LaRu2GeSi (I4mm), +1.5% biaxial strain in the (001) plane | PET-MAD-S 1.6 (machine-learned potential) | elastic strain energy: 4.395 meV/atom | avg. in-plane stress (+ = tension): 2.676 GPa
ZrTiCo2 (Fm-3m), -2.4% biaxial strain in the (111) plane | EAM (force field) | elastic strain energy: 14.74 meV/atom | avg. in-plane stress (+ = tension): -6.634 GPa
Cd5SSeTe3 (R3m), +1.5% biaxial strain in the (0001) plane | Stillinger-Weber (force field) | elastic strain energy: 3.980 meV/atom | avg. in-plane stress (+ = tension): 1.367 GPa
rhombohedral Hg$_{4}$MgS$_{2}$Se$_{3}$ (R3m, No. 160), (0001)-plane biaxial strain: -2.25% | DFT (PBEsol) | elastic strain energy: 7.583 meV/atom | avg. in-plane stress (+ = tension): -1.962 GPa
monoclinic TiPt$_{3}$TeSe$_{7}$ (Cm, No. 8), +1.6% equibiaxial strain in (001), other strain components zero | BEEF-vdW (remark: doubtful: it relaxed to a cell whose proportions differ from the given one's by over 8%) | elastic strain energy: 2.002 meV/atom | avg. in-plane stress (+ = tension): 0.839 GPa
trigonal Lu$_{2}$YLa$_{3}$O$_{9}$ (P3m1, No. 156), +1.5% axial strain along [0001] at fixed cross-section | DFT (PBEsol) | elastic strain energy: 1.289 meV/atom | uniaxial stress σ (positive in tension): 2.252 GPa
monoclinic PdHF$_{6}$ (C2/m, No. 12), (001)-plane biaxial strain: -1.5% | rev-vdW-DF2 | elastic strain energy: 1.833 meV/atom | avg. in-plane stress (+ = tension): -0.679 GPa
monoclinic SnAu$_{6}$Ti (C2/m, No. 12), +2.25% equibiaxial strain in (001), other strain components zero | MACE-MPA-0 (machine-learned potential) (remark: doubtful: it relaxed to a cell whose proportions differ from the given one's by over 8%) | elastic strain energy: 12.82 meV/atom | avg. in-plane stress (+ = tension): 4.513 GPa
Ag2TeCl6 (R-3), +1% biaxial strain in the (11-20) plane | r²SCAN+D3(BJ) | elastic strain energy: 0.210 meV/atom | avg. in-plane stress (+ = tension): 0.258 GPa
tetragonal Al$_{4}$Co$_{3}$ (I4/mmm, No. 139), (001)-plane biaxial strain: +0.75% | DFT (PBEsol) | elastic strain energy: 0.805 meV/atom | avg. in-plane stress (+ = tension): 1.466 GPa
kyanite (Al$_{2}$SiO$_{5}$), (001)-plane biaxial strain: -1% | rigid-ion Morse (force field) (remark: doubtful: a label or description may not fit the structure that was computed) | elastic strain energy: 2.026 meV/atom | avg. in-plane stress (+ = tension): -3.634 GPa
orthorhombic iron tetraboride (FeB$_{4}$) (Pnnm, No. 58), +3% equibiaxial strain in (001), other strain components zero | PET-OMat-S (machine-learned potential) | elastic strain energy: 26.23 meV/atom | avg. in-plane stress (+ = tension): 18.04 GPa
orthorhombic Sn$_{5}$Ba$_{3}$ (Cmcm, No. 63), +3% equibiaxial strain in (001), other strain components zero | PBEsol+D3 | elastic strain energy: 14.77 meV/atom | avg. in-plane stress (+ = tension): 2.198 GPa
IrRhSi2 (P21/m), -1% biaxial strain in the (010) plane | DFT (PBEsol) | elastic strain energy: 2.391 meV/atom | avg. in-plane stress (+ = tension): -2.902 GPa
tetragonal manganese aluminum (MnAl) (P4/mmm, No. 123), uniaxially strained by -0.75% along [001] | MACE-MPA-0 (machine-learned potential) | elastic strain energy: 0.254 meV/atom | uniaxial stress σ (positive in tension): -0.797 GPa
monoclinic barium bismuthate (C2/m, No. 12), uniaxially strained by -1.5% along [001] | PET-OMat-S (machine-learned potential) | elastic strain energy: 1.777 meV/atom | uniaxial stress σ (positive in tension): -2.187 GPa
Ti2Cu3 (I4/mmm), +1.5% shear strain between [001] and [100] | r2SCAN meta-GGA (remark: doubtful) | elastic strain energy: 0.737 meV/atom | σ$_{shear}$: 1.152 GPa
boron oxide-I, uniaxially strained by +1.5% along [0001] | r2SCAN meta-GGA | elastic strain energy: 0.085 meV/atom | uniaxial stress σ (positive in tension): 0.819 GPa
Ca3SiO (Pnma), +1% biaxial strain in the (010) plane | DFT (PBEsol) | elastic strain energy: 1.560 meV/atom | avg. in-plane stress (+ = tension): 1.363 GPa
rock-salt TlCl (Fm-3m), +2% biaxial strain in the (110) plane | MS2 | elastic strain energy: 2.169 meV/atom | avg. in-plane stress (+ = tension): 0.549 GPa
Ti3Al (P63/mmc), +1.8% shear strain between [1-100] and [0001] | SevenNet-0 (machine-learned potential) | elastic strain energy: 0.384 meV/atom | σ$_{shear}$: 0.402 GPa
orthorhombic Y$_{4}$CaSrO$_{8}$ (Amm2, No. 38), (001)-plane biaxial strain: -1.2% | r2SCAN meta-GGA | elastic strain energy: 3.469 meV/atom | avg. in-plane stress (+ = tension): -2.999 GPa
tetragonal ZnCd$_{4}$S$_{5}$ (I$\bar{4}$m2, No. 119), (001)-plane biaxial strain: -2.4% | DFT-LDA | elastic strain energy: 5.174 meV/atom | avg. in-plane stress (+ = tension): -1.484 GPa
CoPtCu5 (R3m), -2.4% biaxial strain in the (0001) plane | SevenNet-l3i5 (machine-learned potential) | elastic strain energy: 15.88 meV/atom | avg. in-plane stress (+ = tension): -8.829 GPa
tetragonal SnPt$_{4}$Sc$_{5}$ (P4/mmm, No. 123), uniaxially strained by +0.8% along [100] | DFT (PBEsol) (remark: doubtful: the k-mesh, or the interpolation on it, may be too coarse) | elastic strain energy: 0.025 meV/atom | uniaxial stress σ (positive in tension): 0.000 GPa
rhombohedral B$_{2}$AsBi (R3m, No. 160), uniaxially strained by -1% along [11$\bar{2}$0] | DFT (PBEsol) | elastic strain energy: 1.102 meV/atom | uniaxial stress σ (positive in tension): -2.114 GPa
orthorhombic HgBa$_{2}$As$_{2}$ (Cmc2$_{1}$, No. 36), (001)-plane biaxial strain: -0.8% | r2SCAN meta-GGA | elastic strain energy: 0.939 meV/atom | avg. in-plane stress (+ = tension): -0.520 GPa
orthorhombic CdMgSe$_{2}$ (Amm2, No. 38), (100)-plane biaxial strain: +0.5% | PET-OMat-S (machine-learned potential) | elastic strain energy: 0.165 meV/atom | avg. in-plane stress (+ = tension): 0.171 GPa
Pt3CuNiAl3 (I4mm), +2% biaxial strain in the (100) plane, other dimensions held | EAM (force field) | elastic strain energy: 11.24 meV/atom | avg. in-plane stress (+ = tension): 5.731 GPa
Bi2O2Te (I4/mmm), +3% shear strain between [100] and [001] | MACE-MPA-0 (machine-learned potential) | elastic strain energy: 1.392 meV/atom | σ$_{shear}$: 0.699 GPa
trigonal Sn$_{4}$Si$_{3}$Ge (P3m1, No. 156), (0001)-plane biaxial strain: +1.5% | DFT (PBEsol) | elastic strain energy: 4.724 meV/atom | avg. in-plane stress (+ = tension): 1.891 GPa
trigonal Al$_{6}$In$_{2}$Sb$_{5}$As$_{3}$ (P3m1, No. 156), (0001)-plane biaxial strain: -0.5% | PET-OMAD-S (machine-learned potential) | elastic strain energy: 0.485 meV/atom | avg. in-plane stress (+ = tension): -0.557 GPa